α-quartz silica, point defect Sc_Si, charge +1, spin 1, about C1 symmetry, nucleus: Si with 4 O at 1.61 to 1.66 Å, 1.66 Å from the atom with the most spin by r2SCAN on HSE06 geometries (remark: a lower, rearranged state exists; the isotropic part lacks core polarization) => isotropic hyperfine constant a(²⁹Si) 21.1 MHz, b(²⁹Si) (A∥ = a + 2b) 0.54 MHz
single gas-phase pair of neutral Cu and Pd atoms, lowest-lying state found, measured from the free-atom dissociation limit by scalar-relativistic CCSD(T) (remark: not checked against measurements) => E_int at R = 0.9 Å 215.5 eV, E_int at R = 1 Å 135.0 eV, E_int at R = 1.1 Å 84.75 eV, E_int at R = 1.2 Å 53.31 eV, E_int at R = 1.4 Å 20.17 eV, E_int at R = 1.5 Å 11.98 eV
Ag_4 supported on non-terminated Si(100) with a p(2×2) buckled-dimer structure, unreacted with the surface by HSE06+D3(BJ)//r2SCAN+rVV10 (remark: the same calculation in r2SCAN+rVV10 missed its lab check; may include a change of the surface itself) => energy of the heaped or upright form less the flat-lying form 0.92 eV
Mg_Al–Hf_Al defect pair at the (10-10) 180° domain wall in wurtzite AlN, IDB* (zigzag) domain wall, defect charge 0, positions (0.333, 0.667, 0) and (-0.333, 0.333, -0.5) in units of the non-polar parent lattice vectors, 93 Å² of wall per defect by r2SCAN+rVV10 (remark: not checked against measurements) => E_b to the domain wall (positive if attractive) 0.047 eV, absolute energy difference between the two domains 0.071 eV
In-Ga-Zn oxide (amorphous, 10:1:1 metal atomic ratio), O atom (of a hydroxyl; neighbours In at 2.24 Å (which has 5 O), In at 2.29 Å (6 O), In at 2.34 Å (6 O); H at 0.974 Å; 0.97 Å from the defect) at interstitial H (charge +1; as a hydroxyl; nearest metals In at 2.6 Å, In at 2.7 Å, In at 2.8 Å, Ga at 3.0 Å and In at 3.2 Å), broadened by 1 eV, energy scale aligned to the experimental peak of ZnO by LAK with a full core hole on r2SCAN geometries (remark: such values missed their lab check; a learned potential made the glass) => O K-edge XANES onset energy at σ = 0.25 Mb 533.51 eV, center of mass of the O K-edge XAS spectrum between 528 and 548 eV 538.74 eV, location of the 1st of 2 maxima in the O K-edge absorption cross-section 535.6 eV, energy position of oxygen K-edge XANES peak 2 of 2 541.6 eV
hydroxylated α-Al2O3(0001) slab bearing 15.3 bridging OH per square nanometer of surface, band of the antisymmetric Hf-Cl stretch of Cl bonded to Hf (one mode per cell) at the reacting site after the step O-H* + HfCl4 → O-HfCl3* + HCl, in-plane cell area of 1.4 nm² by r2SCAN+rVV10 (remark: the product may have lower forms) => average bond length for the stretching mode 2.406 angstrom, axial component of the bond's Cartesian interatomic force constant 9.1 eV/Å²
cyclo[C(CHC)CHCHCHCHCH]* + * → cyclo[C(CHC)CHCCHCHCH]* + H* over Ru(0001) by harmonic transition-state theory on r2SCAN+rVV10//rev-vdW-DF2 (remark: the same calculation in rev-vdW-DF2 missed its lab check on barriers) => log10(k_f/s⁻¹) at 200 °C 5.4, log10(k_f/s⁻¹) at 300 °C 6.7, log10(k_f/s⁻¹) at 400 °C 7.7, log10 of the backward rate constant in site⁻¹ s⁻¹ at 300 °C and unit coverages 8.1
calcium fluoride (CaF2) [Fm-3m, cubic], point defect Sc_Ca by DD-RSH-CAM (remark: this method missed its lab check on levels) => ZPL for capture of a valence-band hole (initial charge state 0) 10.41 eV, structural relaxation energy after a defect of charge 0 captures a hole 2.02 eV, average phonon energy for hole capture in charge state 0 49 meV, lower bound on the HR factor for hole capture at charge 0 41.5, classical hole capture barrier (q = 0) 8.68 eV, PL band maximum ħω_max for radiative capture of a VBM hole in charge state 0 8.39 eV